Computed values

TiTe2 (R-3m), sheet, 2 layers | rVV10 | cleaving energy 0.4 J/m^2
tetragonal Cu₂Pt₃ (110) (P4/m), 8.6 Å film | hybrid DFT (HSE06) | work function φ 4.9 eV
hexagonal Au₃MgPd₃ (P6₃/m), Cd_{Pd} defect, 1 in 12 | r²SCAN+SOC | D(E) averaged from about 0.4 eV below to about 0.4 eV above EF 0.333 states/eV per atom
tetragonal OZn (I4cm) | r²SCAN-L (remark: doubtful: it includes the strain energy of another functional's geometry) | heat of formation -1.5 eV/atom [experimental value: OZn (zincite, P63mc): formation enthalpy -348.3 kJ/mol (298 K)]
monoclinic FeV₁₁ (C2/m), Vac_{V}[0] defect (site 2 of 5), 24-atom cell, Fe-rich | DFT-PBEsol | defect formation energy 2.9 eV
MnFe2CoNi6 (P21/m) | PET-OMat-S (machine-learned potential) | heat of formation -0.1 eV/atom
cubic IrMnTiZn (110) (F-43m), 8.5 Å film | DFT (LDA) | net magnetization 0.7 μ_B/atom
monoclinic Pd₅Pt₂ (C2/m), V_{Pt}[0] defect, 28-atom cell, Pd-rich | DFT-PBEsol | defect formation energy 1.4 eV
trigonal Ag₃C₆K₂N₆Na (P-31m), Na_{Ag}[0] defect, 36-atom cell, from the pure elements | r²SCAN+rVV10 | defect formation energy -1.3 eV
monoclinic AgGaP₂Se₆ (C2) | r²SCAN+D3(BJ) | heat of formation -0.3 eV/atom
hexagonal BiCuSr (P-6m2), Sb_{Bi} defect, 1 in 8 | hybrid DFT (HSE06) | D(E) averaged from about 0.4 eV below to about 0.4 eV above EF 0.140 states/eV per atom
trigonal LaPd₂Sb₂Zr (P-3m1) | hybrid DFT (HSE06) | calculated band gap 0.0 eV
monoclinic AsBa₂OPZn₂ (010) (Cm), 4.0 Å film | GAM (remark: doubtful: it includes the strain energy of another functional's geometry) | surface energy 0.6 J/m^2
tetragonal Pt₉SnZr₂ (P4/mmm) | GAM | D(E) averaged from about 0.4 eV below to about 0.4 eV above EF 0.279 states/eV per atom
Ge4Si (Cm), Sn substituting for Si (site 2 of 2), 1 in 6 | HISS | calculated largest energy gap near the Fermi level 1.266 eV | calculated highest occupied to lowest unoccupied eigenvalue gap 1.266 eV [experimental value: undoped Ge0.8Si0.2 (alloy, Fd-3m): band gap 0.86 eV (single crystal)]
rhombohedral CoO₆RuSr₃ (R-3c), Ta_{Ru} defect, 1 in 4 | DFT-PBEsol | net spin magnetisation per cell 17 Bohr magnetons | maximum site-projected spin moment 2.550 Bohr magnetons